Computed values

At the DFT-r2SCAN level, PdCoSb4 (#14) shows a density of 8.358 g/cm^3, an average nearest-neighbour interatomic distance of 2.545 Å, a lattice parameter a of 6.380 Å, a lattice parameter b of 6.402 Å, a lattice parameter c of 6.354 Å and a conventional-cell β of 92.70 °.

At the DFT-r2SCAN level, gadolinium on the calcium site (Gd_{Ca}) in scheelite-type calcium molybdate (#88) (1 out of 4) (remark: doubtful: it includes the strain energy of another functional's geometry) shows an energy of substitution of -0.30 eV.